r²SCAN run on BaPdH4 in Cmcm, orthorhombic finished: wavelength of the dip in R(λ) = 420 nm, R at the reflectance dip = 13 %
r²SCAN run on HfTa2AlC2 in P63/mmc finished: wavelength of the dip in R(λ) = 450 nm, R at the reflectance dip = 44 %
r²SCAN run on ZrPtCuSi2 in I-4m2 finished: wavelength of the dip in R(λ) = 690 nm, R at the reflectance dip = 48 %
r²SCAN run on Mg2Rh in I4/mmm, tetragonal finished: wavelength of the dip in R(λ) = 410 nm, R at the reflectance dip = 34 %
r²SCAN run on Y4RhIn in F-43m finished: wavelength of the dip in R(λ) = 660 nm, R at the reflectance dip = 44 %
r²SCAN run on ZrCu2Zn3 in P63/mmc, hexagonal finished: wavelength of the dip in R(λ) = 470 nm, R at the reflectance dip = 42 %
r²SCAN run on Y3Pt2Zn in P4/mmm, tetragonal finished: wavelength of the dip in R(λ) = 430 nm, R at the reflectance dip = 33 %
r²SCAN run on MgIr2Al in Fm-3m, cubic finished: wavelength of the dip in R(λ) = 670 nm, R at the reflectance dip = 36 %
r²SCAN run on HfCu4Zn8 in I4/mmm, tetragonal finished: wavelength of the dip in R(λ) = 460 nm, R at the reflectance dip = 48 %
r²SCAN run on SrY4Rh5 in P4/mmm, tetragonal finished: wavelength of the dip in R(λ) = 440 nm, R at the reflectance dip = 35 %
r²SCAN run on Mg2RhGa6 in P-3m1, trigonal finished: wavelength of the dip in R(λ) = 480 nm, R at the reflectance dip = 61 %
r²SCAN run on Hf2InB in P63/mmc, hexagonal finished: wavelength of the dip in R(λ) = 470 nm, R at the reflectance dip = 38 %
r²SCAN run on Ba4Ag2Zn in I4/mmm finished: wavelength of the dip in R(λ) = 610 nm, R at the reflectance dip = 31 %
r²SCAN run on NbGe in P213, cubic finished: wavelength of the dip in R(λ) = 420 nm, R at the reflectance dip = 43 %
r²SCAN run on Y4MgRh2Cu in P4/mmm, tetragonal finished: wavelength of the dip in R(λ) = 570 nm, R at the reflectance dip = 36 %
r²SCAN run on MgTi4GaN2 in P-6m2, hexagonal finished: wavelength of the dip in R(λ) = 580 nm, R at the reflectance dip = 47 %